First-principles data

HSE06@PBE gives a sheet of HfSSe (P3m1) (3 layers) a calculated energy band gap of 1.38 eV.
PET-MAD-S 1.6 (machine-learned potential) gives a (110)-oriented tetragonal Nb₄TiN₅ surface (I4/mmm) (4.4 Å film) a surface formation energy of 1.12 J/m2.
PBE predicts that a (010)-oriented monoclinic Mg₂CdHg₂S₂Te₃ surface (Cm) (4.4 Å film) has a calculated lowest direct bandgap of 2.276 eV.
PBEsol gives BeAgGaS3 (P-1) an electron effective mass of 0.24 mₑ.
PBEsol predicts that a (010)-oriented beta-AgAlO₂ surface (3.4 Å film) has a surface formation energy of 1.30 J/m2.
PBEsol gives the (010) surface of SnGeN2 (Ima2) (7.7 Å film) a mean NN distance of 1.914 Å, a distance between the top and bottom atomic planes of the slab of 5.908 Å and a smallest interatomic separation of 1.756 Å.
PBE predicts that IrPtSi2 (P21/m) has an a-axis lattice constant of 5.473 Å, a b-axis length of 3.580 Å, a lattice constant c of 6.095 Å, a ρ of 12.34 g/cm³, a mean NN distance of 2.423 Å and a β angle of the conventional unit cell of 90.65 deg.
rSCAN gives a (100)-oriented tetragonal LaSiGeTaO₈ surface (I4̄m2) (10.4 Å film) an IP of 7.22 eV.